{"formula": "Sc3MgO", "sg": "Pm-3m", "xc": "PBEsol", "volume [Å³ per atom]": 17.5}